## free pair of neutral potassium and gallium atoms, lowest-energy state found, separate α and β spatial orbitals
scalar-relativistic CCSD(T) results
remark: unlike r2SCAN's
difference between the numbers of majority- and minority-spin electrons at 0.3 Å: 0.00

## the gas-phase dissociative ionization e⁻ + SnF(OH) → SnF + OH⁺ + 2 e⁻
ωB97M-V//ωB97X-D3(BJ) results
remark: not checked against measurements
0 K thermochemical threshold energy: 17.08 eV

## a-In–Ga–Zn–O with cation ratio In:Ga:Zn = 10:1:1, Zn atom (bonded to 4 O; 3.76 Å from the defect) at an O vacancy (charge +2; the missing O was bonded to 2 In and 1 Ga; nearest metals In at 2.0 Å, In at 2.2 Å, Ga at 2.3 Å, In at 3.6 Å and Zn at 3.8 Å)
DFT (r2SCAN) results
remark: such values missed their lab check; a learned potential made the glass; includes a lasting rearrangement of the glass
electric quadrupole interaction constant C_Q(⁶⁷Zn): 26.6 MHz
quadrupolar asymmetry: 0.33

## Ru at the Cu(111)/TaN(0001) coincidence interface with Ta-terminated WC-type TaN, one impurity atom per 0.66 nm², near-coincidence match of 4:3 surface cells, in-plane rotation 30°, misfit accommodated by straining TaN -0.6% and -0.6%
RPBE results
remark: not checked against measurements; an idealized interface, with no sites tried inside the TaN
E_seg at the most favorable segregation site, relative to a substitutional site in bulk Cu (negative if bound): -1.02 eV

## beta-Si3N4 (0001) with 6.0 OH and 6.0 NH groups per nm², reaction EtOH → OEt* + H* (by O-H scission, opening one of the surface's Si-N bonds; EtOH = ethanol), A = 1.50 nm², P = 10 Pa
transition-state theory on HSE06-D3(BJ)//r²SCAN+rVV10 results
remark: r2SCAN+rVV10 missed its lab check on sticking probabilities; the product can fall back, so it assumes a further step that takes 1 s; the slab has a lower form; with estimated vibrations
log10(r_net / s⁻¹) per site at 150 °C, competing reactions neglected: -19.0
log10(r_net / s⁻¹) per site at 250 °C, competing reactions neglected: -17.0
log10(r_net / s⁻¹) per site at 350 °C, competing reactions neglected: -16.4
log10(r_net / s⁻¹) per site at 450 °C, competing reactions neglected: -15.9

## gaseous Rh(CO)(N2), name: carbonyl(dinitrogen)rhodium
PBE0-D3(BJ)//ωB97X-D3(BJ) results
remark: not checked against measurements
ionization energy without geometry relaxation: 7.72 eV
adiabatic ionization potential: 7.66 eV
VEA: 1.31 eV
adiabatic electron affinity EA_ad: 1.60 eV
first VDE of the corresponding monoanion: 1.82 eV

## hydrogenated amorphous silicon carbonitride (SiCN:H) with 39% H (modelled as Si36N22C28H54), reaction Si-CH3 + H2 → Si-H + CH4 of one molecule with one Si-CH3 bond, at one 1.88 Å bond picked as typical, with the attacked Si bonded to 4 C, and the leaving C to 3 H and 1 Si at angles of 107°, 113° and 115° to the bond
r²SCAN+rVV10 results
remark: barely checked against measurements; the glass is a bond-switching model; other bonds change too; probably about 0.2 eV too low, to judge by coupled cluster on molecules
ETS (vs. free gas + empty glass): 2.93 eV
reaction barrier measured from the molecule's most stable state beside the bond: 3.04 eV

## clean NiAl(110) with adsorbed SiH2I2, undissociated, 1.08 molecules/nm²
r²SCAN+rVV10 results
remark: partly dissociated, with a bond stretched by over 18%
minimum I-Ni distance between adsorbate I and surface Ni: 2.64 Å
minimum Si-Ni distance between adsorbate Si and surface Ni: 2.29 Å
maximum adsorption-induced I–Si bond length change: 0.579 Å
maximum adsorption-induced Si–H bond length change: 0.018 Å

## fluorinated β-Ga2O3(010) with 11.6 F/nm², ligand transfer F* + SiCl4 → Cl* + SiFCl3, which hands Cl to a top Ga atom (originally bonded to 3 F and 2 O), surface unit cell of 1.37 nm²
r²SCAN+rVV10 results
remark: not checked against measurements; the surface is metastable, as it has a lower form
reactant adsorption energy before reaction (negative means binding): -0.78 eV
reaction energy with products still adsorbed, relative to the separated reactants: -0.87 eV

## gaseous CF3CH2CHF2, name: 1,1,1,3,3-pentafluoropropane
B2GP-PLYP-D3(BJ)//ωB97X-D3(BJ) results
remark: not checked against measurements; the ion is at best metastable
AEA with rearrangement upon electron attachment: -0.38 eV
anion vertical detachment energy (after anion rearrangement): 2.01 eV

## gas-phase dissociative ionization e⁻ + AlCl(SMe) → Al(SMe) + Cl⁺ + 2 e⁻
PBE0-D3(BJ)//ωB97X-D3(BJ) results
remark: not checked against measurements
0 K thermochemical threshold energy: 16.41 eV

## Ge–O bond cleavage in Ge(OGeH3)(OH)2-OGeH3 (a cluster model of GeO2) by HCl in aqueous solution, reactants plus 3 explicit H2O, preformed etchant complex conc. 1 M, associative mechanism
B3LYP-D4/C-PCM results
remark: this method missed its lab check
rise in G at 25 °C evaluated between the same two points as the ωB97M-V barrier: 18.8 kJ mol⁻¹

## free-standing (101) slab of polar orthorhombic (Pca21) Hf0.5Zr0.5O2 with 8 cation layers, polarization along c, alternating Hf and Zr planes, 1 Cl⁻ adsorbed on the positive surface and as many H⁺ on the negative surface per 37 Å² cell
PBEsol on r²SCAN+rVV10 geometries results
remark: not checked against measurements
surface formation energy (mean of both faces, relative to the crystal and free HCl at 0 K): 1.10 J/m2
relative energy (references: bulk monoclinic P21/c and free HCl, 0 K): 372.4 meV per cation
parent-crystal ΔE vs. bulk monoclinic (P21/c): 55.2 meV per cation
adsorption energy ΔE_ads of HCl on the bare slab, normalized per pair of surface charges added (negative if stabilizing): -3.341 eV

## otherwise H-covered Si(110), band of the wag of SiH2 bonded to two Si (one mode per cell) at the reacting site before the step Si2H5* → SiH* + SiH4(g) (at two bonded surface atoms (Si-Si2H5 and Si-H)), 1.3 nm² cell
rev-vdW-DF2 results
harmonic wavenumber: 673 cm-1

## bare W(110) surface, reaction Hf(OtBu)4 → C16H35HfO4* + H* (by C-H scission; Hf(OtBu)4 = tetrakis(tert-butoxo)hafnium) at a full inhibitor layer of 3-hexyne (bound by hexyne → C6H9* + ½ H2; 3.4 per nm²), less one molecule per cell,, 1.48 nm² surface unit cell
r²SCAN+rVV10 results
remark: not checked against measurements
ΔEr for forming the adsorbed products from the non-interacting reactants: -1.15 eV

## the reaction TaF5* + H* → TaF4* + HF* on N-terminated ε-TaN(10-11)
r²SCAN+rVV10//rev-vdW-DF2 results
remark: the same calculation in rev-vdW-DF2 missed its lab check; a lower path, on which other bonds change too, may exist; only an estimate, as no saddle converged; a reactant or product has no intact minimum
activation barrier from reactants adsorbed at infinite separation: 3.07 eV

## the reaction CH3C(C)(CH2)NH2* → CH3C(C)NH2* + CH2* on Co(0001)
optB88-vdW//rev-vdW-DF2 results
remark: not checked against measurements
surface reaction energy ΔE, each adsorbate in its own cell: -0.14 eV

## the gas-phase dissociative ionization e⁻ + Htfac → CF3C(OH)CHCO⁺ + CH3 + 2 e⁻, parent molecule: trifluoroacetylacetone (enol)
r²SCAN-D4//ωB97X-D3(BJ) results
0 K thermochemical threshold energy: 10.54 eV

## gas-phase dissociation Rh(Me-amd)(cod) → Rh(cod) + Me-amd, Me-amd: N,N'-dimethylacetamidinato, cod: 1,5-cyclooctadiene
ωB97M-V//ωB97X-D3(BJ) results
remark: not checked against measurements
bond cleavage energy at 0 K: 3.81 eV

## amorphous GeS2 network, one H2 molecule, transition state at a single cell's bottleneck: centre to nearest atom of the empty glass 2.27 Å, shortest guest–glass separation H···S 2.56 Å
r²SCAN+rVV10 results
remark: a learned potential made the glass; the top is approximate, as no saddle converged
maximum guest harmonic frequency in the frozen-host approximation: 4350 cm-1
ω_harm of the guest (2nd highest mode, fixed host): 580 cm-1
guest harm. vib. freq. (3rd highest, glass fixed): 430 cm-1
4th highest harmonic vibrational wavenumber of the guest in the rigid glass: 310 cm-1

## an isolated pair of neutral Cr and Sb atoms, lowest electronic state found, classical scattering by the repulsive part of the potential, by centre-of-mass energy
scalar-relativistic PBE0 results
remark: not checked against measurements
elastic momentum-transfer cross section Qm at 100 eV: 4.61 Å²
elastic momentum-transfer cross section Qm at 300 eV: 2.82 Å²
elastic momentum-transfer cross section Qm at 1000 eV: 1.46 Å²
elastic momentum-transfer cross section Qm at 3000 eV: 0.766 Å²

## ferroelectric LiNbO3 in No. 161, Al_Nb
r²SCAN with HSE06 band edges results
remark: the host's gap is unsure; the carriers probably lie mostly on the host's atoms
charge-state transition level (4+/3+) referenced to the VBM: 1.01 eV
charge-state transition level (4+/3+) under the CBM: 4.02 eV

## clean TiN(100) slab, N atom (bonded to H and 2 C, and to Ti of the surface) of intact adsorbed HNMe2, θ = 0.86 nm⁻²
r²SCAN ΔSCF on r²SCAN+rVV10 geometries results
remark: its lab check passed, but had no case like this
initial-state part of BE(N 1s) − BE(substrate N 1s): 2.06 eV

## initially bare amorphous HfO2, after replacing 7.5 O per nm² by 2 F each, reaction O(surface) + F2(g) → 2 F(surface) + 1/2 O2(g), 1.20 nm² cell
RPBE//r²SCAN+rVV10 results
remark: not checked against measurements; a rebuilt layer, which a real surface needn't reach; one patch of a glass that a learned potential made; the slab may be too thin
mean ΔE_rxn from zero up to this coverage: -4.46 eV

## Si dangling bond back-bonded to three Si atoms near the HfSiO4/Si(001) interface, 0.6 Å into the Si from interface 1, the upper (001) face of Si against HfSiO4, total charge 0, reaction: Si• + H2O → Si-OH + H
hybrid DFT (HSE06) results
remark: one path at one site in one model; the released atom ends up bonded, not free; an end point may not be fully relaxed; the path dips below its start; the path dips below its end; the reactants have a lower arrangement; the products have a lower arrangement; not checked against measurements
ΔE = E_final − E_initial: 0.16 eV

## hydroxylated (001) surface of anatase TiO2 with 4.7 terminal OH groups per nm², C atom (bonded to 3 H and C) of intact adsorbed EtSH, θ = 0.78 nm⁻²
PBEsol ΔSCF on r²SCAN+rVV10 geometries results
remark: not checked against measurements; the real surface's full reconstruction is left out
C 1s binding energy shift relative to C bonded to 3 H and C in gas-phase ethanethiol: -0.62 eV

## O vacancy in a stack of orthorhombic Hf0.5Zr0.5O2 between TiN(111) electrodes, in Hf0.5Zr0.5O2 (orthorhombic), d = 8.6 Å from the outer electrode plane at interface 2, bonded neighbors 2 Hf + 1 Zr, 6.3x10^13 cm^-2
DFT (r2SCAN) results
remark: one site in one model
ΔN_Bader of the electrode due to the defect (positive for electrons gained): 0.02
closest Zr···Hf contact across the vacant site: 3.48 Å

## TaSi2 in No. 180, Co_Ta
DFT (PBEsol) results
remark: not checked against measurements; it's magnetic in only some functionals
formation energy relative to the most stable Co site in the extreme Ta-rich limit, where a native defect has zero formation energy: 2.98 eV
formation energy relative to the most stable Co site in the extreme Si-rich limit, where a native defect has zero formation energy: 0.00 eV
formation energy relative to the most stable Co site, at the midpoint of the chemical potential range: 0.00 eV

## polar orthorhombic (Pca21) ZrO2 with In on 12.5% of the cation sites and Nb on 12.5% of the cation sites, no applied stress, one SQS realization with cell contents Zr24In4Nb4O64
hybrid DFT (HSE06) results
remark: not checked against measurements
lattice parameter a: 5.290 Å
cell length b: 5.038 Å
c-axis length: 5.082 Å

## (101) surface of α-cristobalite SiO2 with a single-silanol density of 4.9 nm⁻², etch step (*O)GeF3 + H2O(g) → *OH + GeF3(OH)(g) (H2O breaking the last Ge-O back bond; once the site has reacted with 2 HF; Ge in place of the reacting Si atom; the site also has a dative bond to *OH), 1.63 nm² supercell
r²SCAN+rVV10 results
remark: not checked against measurements
E_ads of the reactant (negative if bound): -1.00 eV
reaction energy from separated reactants to separated products: 0.29 eV
energy of reaction for the most favourable site examined, with reactants and products at infinite separation: 0.16 eV
relative energy of the adsorbed product state (separated reactants = 0): -0.64 eV
energy required to desorb the volatile reaction product: 0.93 eV

## a-In–Ga–Zn–O with cation ratio In:Ga:Zn = 1:2:1, Zn atom (bonded to 4 O; to 5 O without the defect; 2.34 Å from the defect) at an O vacancy holding two H (charge +2; as one H on metal and a hydroxyl; the missing O was bonded to 1 In, 2 Ga and 1 Zn; nearest metals Ga at 1.7 Å, Ga at 2.2 Å, In at 2.4 Å, Zn at 2.5 Å and Zn at 3.6 Å)
HSE06 on r²SCAN geometries results
remark: such values missed their lab check; a learned potential made the glass
electric quadrupole interaction constant C_Q(⁶⁷Zn): 25.5 MHz

## bare Cu2O(111), ordered monolayer of the thiol C4H10S (R-SH → RS* + H*, R = butyl, H* on a surface anion)
BEEF-vdW on rev-vdW-DF2 geometries results
remark: this kind of calculation missed its lab check; a non-stoichiometric surface may be more stable; at one density or more, the molecules pull a cation off the surface, and may etch it; at one density or more, includes a rearrangement of the surface
surface density that minimises the energy per molecule, of the two values 3.23 and 4.84: 3.23 molecules/nm²